compound, symmetry, case, theory, density of states within about 0.2 eV of the Fermi level [states/eV per atom], energy relative to the unstrained cell [meV/atom], "uniaxial stress, positive in tension [GPa]"
MoCr4Al, F-43m, uniaxially strained by +1.5% along [110], DFT-HSE06, 0.396, 2.669, 4.333